Computed values

When gaseous InCl2(NC4H8) (name: dichloro(pyrrolidino)indium) is calculated with binary-encounter-Bethe (BEB) theory on G0W0 levels//ωB97X-D3(BJ) (remark: not checked against measurements), the total electron-impact ionization cross section at 10 eV is 0.176 Å², the total electron-impact ionization cross section at 12 eV is 0.632 Å², the total electron-impact ionization cross section at 15 eV is 3.49 Å², the total electron-impact ionization cross section at 20 eV is 8.80 Å², the total electron-impact ionization cross section at 30 eV is 16.3 Å² and the total electron-impact ionization cross section at 50 eV is 22.5 Å².
We ran binary-encounter-Bethe (BEB) theory on G0W0 levels//ωB97X-D3(BJ) on gaseous Hf(NHtBu)(OMe)3 (name: (tert-butylamido)trimethoxohafnium) (remark: not checked against measurements) and found that its total electron-impact ionization cross section at 10 eV is 0.285 Å², its total electron-impact ionization cross section at 12 eV is 1.51 Å², its total electron-impact ionization cross section at 15 eV is 4.67 Å², its total electron-impact ionization cross section at 20 eV is 12.1 Å², its total electron-impact ionization cross section at 30 eV is 22.8 Å² and its total electron-impact ionization cross section at 50 eV is 31.8 Å².
We ran binary-encounter-Bethe (BEB) theory on G0W0 levels//ωB97X-D3(BJ) on gaseous ZnMe(SiH3) (name: methyl(silyl)zinc) (remark: not checked against measurements) and found that its total electron-impact ionization cross section at 10 eV is 0.149 Å², its total electron-impact ionization cross section at 12 eV is 0.592 Å², its total electron-impact ionization cross section at 15 eV is 2.17 Å², its total electron-impact ionization cross section at 20 eV is 4.83 Å², its total electron-impact ionization cross section at 30 eV is 8.32 Å² and its total electron-impact ionization cross section at 50 eV is 10.8 Å².
When gaseous ReO2(OMe) (name: methoxodioxorhenium) is calculated with binary-encounter-Bethe (BEB) theory on G0W0 levels//ωB97X-D3(BJ) (remark: not checked against measurements), the total electron-impact ionization cross section at 10 eV is 0.139 Å², the total electron-impact ionization cross section at 12 eV is 0.446 Å², the total electron-impact ionization cross section at 15 eV is 1.52 Å², the total electron-impact ionization cross section at 20 eV is 4.03 Å², the total electron-impact ionization cross section at 30 eV is 7.83 Å² and the total electron-impact ionization cross section at 50 eV is 11.3 Å².